Computed values

[r2SCAN] Rb2TlSn3F9 in #38: theoretical density = 4.55 g/cc, crystal binding energy relative to isolated atoms = 3.93 eV atom⁻¹
[r2SCAN] palladous sulfate in #15: theoretical density = 3.95 g/cc, energy relative to competing phases = 9 meV/atom, crystal binding energy relative to isolated atoms = 4.13 eV atom⁻¹
[r2SCAN] LaPd3Si2 in #191: theoretical density = 8.02 g/cc, energy relative to competing phases = 147 meV/atom, crystal binding energy relative to isolated atoms = 5.02 eV atom⁻¹, total DOS at the Fermi energy = 0.87 per eV per atom
[r2SCAN] cobalt monogermanide in #189: theoretical density = 8.09 g/cc, energy relative to competing phases = 31 meV/atom, crystal binding energy relative to isolated atoms = 4.38 eV atom⁻¹, total DOS at the Fermi energy = 0.27 per eV per atom; vs expt.: CoGe (Ni3Sn4 type, C2/m): density = 8.24 g/cm³ (pycnometric)
[r2SCAN+rVV10] cubic lutetium dihydride: theoretical density = 9.54 g/cc, energy relative to competing phases = -27 meV/atom, crystal binding energy relative to isolated atoms = 3.87 eV atom⁻¹, total DOS at the Fermi energy = 0.18 per eV per atom; vs expt.: density = 9.22 g/cm³ (fluorite)
[r2SCAN] TiNbO4(OH) in Pnma: theoretical density = 3.57 g/cc, energy relative to competing phases = 26 meV/atom, crystal binding energy relative to isolated atoms = 6.14 eV atom⁻¹
[r2SCAN] Lu2ZrF10 in #12: theoretical density = 4.60 g/cc, crystal binding energy relative to isolated atoms = 5.94 eV atom⁻¹
[r2SCAN+rVV10] MgIn2Se2S2 in R-3m: theoretical density = 4.43 g/cc, energy relative to competing phases = 9 meV/atom, crystal binding energy relative to isolated atoms = 3.65 eV atom⁻¹
[r2SCAN] PbSb2O6-type calcium metaantimonate: theoretical density = 5.23 g/cc, energy relative to competing phases = -79 meV/atom, crystal binding energy relative to isolated atoms = 4.73 eV atom⁻¹
[rev-vdW-DF2] SrZnN in #129: theoretical density = 5.00 g/cc, energy relative to competing phases = 159 meV/atom, total DOS at the Fermi energy = 0.46 per eV per atom
[r2SCAN+rVV10] K2HfSe3 in #148: theoretical density = 4.87 g/cc, energy relative to competing phases = 13 meV/atom, crystal binding energy relative to isolated atoms = 4.33 eV atom⁻¹
[r2SCAN+rVV10] Be2B3P7O24 in P-4: theoretical density = 2.18 g/cc, energy relative to competing phases = 38 meV/atom, crystal binding energy relative to isolated atoms = 5.82 eV atom⁻¹
[r2SCAN] PuNi3-type ThFe3: theoretical density = 10.13 g/cc, energy relative to competing phases = 54 meV/atom, crystal binding energy relative to isolated atoms = 4.93 eV atom⁻¹, total DOS at the Fermi energy = 0.91 per eV per atom
[r2SCAN+rVV10] HgInGaS4 in I-4: theoretical density = 5.17 g/cc, crystal binding energy relative to isolated atoms = 3.31 eV atom⁻¹
[r2SCAN+D4] ordered SiI0.5Br0.5 in #156: theoretical density = 3.74 g/cc, energy relative to competing phases = 93 meV/atom
[r2SCAN+rVV10] TlLuSe2 in R-3m: theoretical density = 8.14 g/cc, energy relative to competing phases = -72 meV/atom, crystal binding energy relative to isolated atoms = 4.63 eV atom⁻¹
[r2SCAN] NaPd2In in #139: theoretical density = 8.53 g/cc, energy relative to competing phases = 32 meV/atom, crystal binding energy relative to isolated atoms = 3.33 eV atom⁻¹, total DOS at the Fermi energy = 0.25 per eV per atom
[r2SCAN+rVV10] KLiHfS3 in #63: theoretical density = 4.18 g/cc, energy relative to competing phases = 19 meV/atom, crystal binding energy relative to isolated atoms = 4.81 eV atom⁻¹
[r2SCAN] YInSb2O8 in #3: theoretical density = 6.38 g/cc, energy relative to competing phases = 31 meV/atom, crystal binding energy relative to isolated atoms = 5.01 eV atom⁻¹
[r2SCAN] Mg5Ni2Ge in #140: theoretical density = 3.66 g/cc, energy relative to competing phases = 81 meV/atom, crystal binding energy relative to isolated atoms = 2.86 eV atom⁻¹, total DOS at the Fermi energy = 0.32 per eV per atom
[r2SCAN+rVV10] TlZnMoO4(OH) in #144: theoretical density = 5.29 g/cc, energy relative to competing phases = 41 meV/atom, crystal binding energy relative to isolated atoms = 4.62 eV atom⁻¹
[PBEsol] Mg3Ti3C2O4 in #164: theoretical density = 4.37 g/cc, total DOS at the Fermi energy = 0.17 per eV per atom
[r2SCAN] CaIrSn in #189: theoretical density = 9.08 g/cc, energy relative to competing phases = 46 meV/atom, crystal binding energy relative to isolated atoms = 4.73 eV atom⁻¹, total DOS at the Fermi energy = 0.45 per eV per atom
[r2SCAN+rVV10] CsNi2Se3 in #166: theoretical density = 5.42 g/cc, energy relative to competing phases = 7 meV/atom, crystal binding energy relative to isolated atoms = 3.78 eV atom⁻¹
[PBEsol] Zr3N2 in #71: theoretical density = 7.01 g/cc, total DOS at the Fermi energy = 0.40 per eV per atom
[r2SCAN+rVV10] HgPt4S5 in #15: theoretical density = 9.77 g/cc, energy relative to competing phases = 25 meV/atom, crystal binding energy relative to isolated atoms = 4.51 eV atom⁻¹
[r2SCAN] LiLuPd2 in #139: theoretical density = 9.64 g/cc, crystal binding energy relative to isolated atoms = 4.24 eV atom⁻¹, total DOS at the Fermi energy = 0.322 per eV per atom
[r2SCAN] Na2SrSnS4 in Fmm2: theoretical density = 3.29 g/cc, energy relative to competing phases = 43 meV/atom, crystal binding energy relative to isolated atoms = 3.73 eV atom⁻¹; vs expt.: Na2SrSnS4 (trigonal, R3c): density = 3.248 g/cm³ (calculated from X-ray cell)
[r2SCAN] LiBrCl2 in #166: theoretical density = 2.70 g/cc, crystal binding energy relative to isolated atoms = 2.42 eV atom⁻¹
[r2SCAN+rVV10] Sr2SnSe4 in #122: theoretical density = 4.18 g/cc, crystal binding energy relative to isolated atoms = 4.08 eV atom⁻¹
[r2SCAN+rVV10] Cs2HfS3 in Cmcm: theoretical density = 4.57 g/cc, energy relative to competing phases = -85 meV/atom, crystal binding energy relative to isolated atoms = 4.70 eV atom⁻¹
[vdW-DF3-opt2] GaSCl in #58: theoretical density = 3.25 g/cc, energy relative to competing phases = -35 meV/atom